Calculated properties

* RuAsP (P2/m), substitutional Sn impurity at the As site (Sn$_{\mathrm{As}}$), 1 in every 8 substituted: LDA (remark: doubtful: it includes the strain energy of another functional's geometry) substitutional energy 1.62 eV
* Ca$_2$PtAu (P2$_1$/m): optB88-vdW electronic DOS in a window of about ±0.2 eV centered on the Fermi energy 0.340 states/eV per atom
* scandium tantalate (P2$_1$/c), substitutional N impurity at the O site (N$_{\mathrm{O}}$) (next to 1 Sc and 2 Ta), 1 in every 24 substituted: HSE calculated largest eigenvalue gap in the neighborhood of the Fermi level 2.528 eV, calculated electronic gap between occupied and empty levels 2.528 eV, total spin magnetic moment of the cell 1 μ_B, largest on-site spin moment 0.545 μ_B
* ordered HfSe$_{1.5}$Te$_{0.5}$ (Pm), substitutional Cl impurity at the Se site (Cl$_{\mathrm{Se}}$) (site 2 of 3), 1 in every 12 substituted: PET-OMat-S+D3(BJ) (machine-learned potential) substitutional energy -0.82 eV
* CaGa$_2$Al$_2$ (P4/nmm), (1 0 0) surface, d$_{slab}$ = 4.3 Å: HSE calculated E$_{gap}$ 0.00 eV
* MgTiIrGa (F$\bar{4}$3m): GGA-PBEsol mean atomic volume 14.7 A^3/atom
* CoPt3 (P-6m2): HSE electronic DOS in a window of about ±0.4 eV centered on the Fermi energy 0.621 states/eV per atom, spin polarization ratio near the Fermi energy -33.85 %, largest on-site spin moment 2.396 μ_B [lab value: CoPt3 (Cu3Au type, Pm-3m): ordered moment = 1.64 μB (for Co, atomically ordered)]
* Au$_6$Cu$_5$In (P2/m): PET-OMat-S (machine-learned potential) (remark: without LO-TO splitting) ω$_{max}$(Γ) 185 cm-1
* Zr3GeO8 (I-42m), Mg substituting for Ge, 1 in 4: r²SCAN total spin magnetic moment of the cell 2 μ_B, largest on-site spin moment 0.110 μ_B
* Y$_4$Ir$_4$Ga (C2/m), neutral vacancy on the Y sublattice (V$_{\mathrm{Y}}$) (7-fold site), periodic cell with 27 atoms: LDA electronic DOS in a window of about ±0.4 eV centered on the Fermi energy 0.582 states/eV per atom
* BaSrCu2S2F2 (P4mm), neutral Cu vacancy, 32-atom cell: PBEsol+D3(BJ) (remark: doubtful) total spin magnetic moment of the cell 0.332 μ_B, largest on-site spin moment 0.026 μ_B
* YbRh2Si2 (I4/mmm), Pd substituting for Rh, 1 in 10: r²SCAN substitutional energy 0.73 eV
* W$_6$PCl$_{17}$ (Imm2), neutral interstitial F atom (F$_{\mathrm{i}}$), periodic cell with 24 atoms: rVV10 total spin magnetic moment of the cell 1 μ_B
* Ti7TaC4 (R3m), neutral Ti vacancy (site 3 of 3), 24-atom cell, from the pure elements: r²SCAN+SOC (remark: doubtful: it includes the strain energy of another functional's geometry) defect formation enthalpy ΔH$_f$ 4.63 eV
* PdAu$_4$Ag$_3$ (I4/mmm), (1 0 0) surface, d$_{slab}$ = 6.1 Å: r²SCAN mean nearest-neighbor separation 2.845 Å, film thickness (nucleus to nucleus) 4.142 Å, shortest interatomic contact 2.814 Å
* CdZn3Cs4As4 (I-42m): GGA-PBEsol v$_t$ (polycrystal) 1.609 km s⁻¹, Debye temperature derived from elastic moduli 173.5 K